HSE06 gives the (010) surface of ZnTiO3 [Pna21] (5.1 Å film) a calculated band gap Eg of 4.55 eV. In experiments on bulk ZnTiO3 (R-3), the band gap is 3.1 eV.
PBE predicts that the (11-20) surface of AgCrS2 [R3m] (5.3 Å film) has a magnetic moment of 0.75 μB/atom.
PBE+D3(BJ) predicts that a (112̄0)-oriented SnSi₄C₃Ge₂ surface [P3m1] (3.5 Å slab) has an ionization energy of 4.99 eV.
MACE-MPA-0 (machine-learned potential) predicts that EuAg3Au2 [Cmmm] has a volume of 21.8 Å³ per atom.
Stillinger-Weber (force field) gives a (1 1 0)-oriented zinc-blende GaN surface [F4̄3m] (9.7 Å slab) a surface formation energy of 2.42 J m-2.
LDA gives sinoite (Si₂N₂O) a calculated width of the largest electronic gap close to EF of 4.954 eV and a calculated highest occupied to lowest unoccupied eigenvalue gap of 4.954 eV.
PBEsol predicts that a (1 0 0)-oriented Al₂NiNb surface [I4̄m2] (3.8 Å slab) (remark: doubtful) has an average DOS within approximately ±0.2 eV of the Fermi level of 0.604 states/eV per atom.
PBE gives the (10-10) surface of wurtzite SiGe [P63mc] (10.3 Å film, hydrogen-capped) an electron affinity of 3.58 eV.